* tetragonal Nb5CoSi2 [P-4m2]: DFT-PBEsol lowest zone-centre optic mode frequency (negative when imaginary) 124.3 cm^-1
* tetragonal Zn4SSeTe2 [P-4m2]: Stillinger-Weber (force field) lowest zone-centre optic mode frequency (negative when imaginary) 66.22 cm^-1